DFT results

Within ωB97M-V//ωB97X-D3(BJ), gaseous VHEt3 (name: triethylhydridovanadium) (remark: not checked against measurements) is found to have a vertical ionization energy of 7.34 eV, an adiabatic ionization energy (the cation is rearranged) of 5.55 eV, a vertical electron affinity of 1.12 eV, an adiabatic electron affinity of 1.74 eV and an anion vertical detachment energy of 2.10 eV.
near-interface O interstitial in Si4O5N2/Si(001) (0.6 Å into the Si from interface 1, bonded to 2 Si at charge 0) was studied in r²SCAN (remark: one site in one model; shallow levels aren't counted), where its stable charge across the gap of Si equals 0.00 e.
An ordered monolayer of the carboxylic acid C7H5F9O2 (R-COOH → RCOO* + H*, R = 1H,1H,2H,2H-perfluorohexyl, H* on a surface anion) on bare α-Al2O3(0001) (2.04 molecules per nm², 2 per cell) was studied in rev-vdW-DF2 (remark: not checked against measurements; includes a rearrangement of the surface; a surface atom has sunk, which raises the work function, and another form may be as low), where its reaction energy per molecule (from the uncoated surface and the gas, negative if favourable) equals -2.88 eV and its reaction energy per area (from the uncoated surface and the gas, negative if favourable) equals -5.9 eV/nm².
Within r²SCAN, an O atom (bonded to 3 In; 2.81 Å from the defect) at interstitial H (charge -1; as H on metal; nearest metals Zn at 1.7 Å, In at 2.0 Å, Zn at 2.5 Å, Zn at 3.2 Å and In at 3.3 Å) in a-In-Zn-O (cation ratio In:Zn = 5:1) (remark: such values missed their lab check; a learned potential made the glass; usually not the lowest form at this charge) is found to have a quadrupole coupling C_Q of ¹⁷O of 4.62 MHz and a field-gradient asymmetry η of 0.66.
Within RPBE//rev-vdW-DF2, the reaction AlH(iPr-amd)* → AlH* + iPr-amd* on Al-terminated NiAl(100) (iPr-amd: N,N'-diisopropylacetamidinate) (remark: this method puts whole depositions too far uphill) is found to have a reaction energy (each species adsorbed separately) of -0.94 eV.
An ordered monolayer of the thiol C18H38S (R-SH → RS* + H*, R = octadecyl, H* on a surface anion) on bare tetragonal SrTiO3(001), SrO-ended was studied in optB88-vdW on rev-vdW-DF2 geometries (remark: not checked against measurements; a small difference, which magnifies errors; at one density or more, protons moved, so the layer isn't quite the equation's product), where its reaction energy per added molecule (on going from 3.30 to 4.95 per nm², negative if favourable) equals -3.0 eV.
heavily doped InGaZnO4 (R3m) in which 1.4×10²¹ vanadium atoms per cm³ replace 11.1% of the gallium atoms (crystalline, Ga and Zn in distinct layers, ordered neutral dopants, lattice constants fixed at pristine r2SCAN values, dopant site symmetry m, SOC neglected) was studied in LAK on r2SCAN geometries (remark: not checked against measurements; another form is close in energy, and other methods may prefer it; other states lie between the host-like edges), where its calculated change in the band gap on doping (between the host-like band edges) equals 0.074 eV.
AlH2(CH3O) on Al-terminated D0₂₃-ZrAl3(110) was studied in optB88-vdW//rev-vdW-DF2 (remark: the same calculation in rev-vdW-DF2 missed its lab check), where its adsorption energy (negative if bound) equals -2.48 eV and its formation energy (against Al(s), CH4(g), H2O(g) and H2(g)) equals -1.47 eV.
A Si atom (bonded to 4 N at 1.66 to 1.85 Å; 2.8 Å from the defect's centre; 4.5 Å into the amorphous Si3N4 from the other interface) at a Si dangling bond (backed by three N) with Sb in place of the Si (charge +1; spin moment 1 μB; 6.7 Å into the amorphous Si3N4 from the interface) in a stack of SiO2/Si3N4 was studied in PBEsol ΔSCF on HSE06 geometries (remark: atoms' shifts narrowly missed their lab check; one small model of the interface; the frozen core made Si's shifts 12% too large in test molecules), where its initial-state part of the Si 2p shift (relative to the mean line inside the amorphous Si3N4 without the defect) equals 0.39 eV and its final-state (screening) part of the Si 2p shift (relative to the mean line inside the amorphous Si3N4 without the defect) equals -0.17 eV.
Within r²SCAN, an O atom (bonded to 2 In and 2 Zn; 2.85 Å from the defect) at an O vacancy holding one H (charge +1; as H on metal; the missing O was bonded to 1 In and 2 Zn; nearest metals Zn at 1.9 Å, In at 1.9 Å, Zn at 2.4 Å, In at 3.4 Å and In at 3.5 Å) in a-In-Zn-O (cation ratio In:Zn = 2:1) (remark: not checked against measurements; a learned potential made the glass; without the cell's charged background, about 0.2 eV higher per unit of positive charge; with the core hole its sign may differ) is found to have an initial-state O 1s binding-energy shift (relative to its element's mean in the defect-free film) of 0.11 eV and an initial-state O 1s binding-energy shift (relative to the same atom without the defect) of 0.16 eV.
Mn on Ga's site in InGaZnO4 in P2/m (Ga and Zn ordered in rows, charge -1, spin 5/2, about Cs symmetry, nucleus: Mn with 5 O at 2.06 to 2.27 Å, part of the defect and with the most spin) was studied in PBEsol on HSE06 geometries (remark: not checked against measurements; rough, as it's sensitive to the k-mesh; the sign means little, as η is near 1), where its quadrupole coupling eQVzz/h of ⁵⁵Mn equals -7.96 MHz.
Within r2SCAN on HSE06 geometries, a S substitutional on O (S_O) in monoclinic Ga2O3 (charge +3, spin 1/2, on the O site with 3 Ga at a mean 1.91 Å, about C1 symmetry, nucleus: O with 3 Ga at 1.80 to 1.95 Å, 2.96 Å from the atom with the most spin) (remark: this charge is never the stable one; in a test radical the isotropic part was over 25% off the all-electron value) is found to have an isotropic ¹⁷O hyperfine coupling a of -8.41 MHz and an axial ¹⁷O hyperfine coupling b (A∥ = a + 2b) of -7.34 MHz.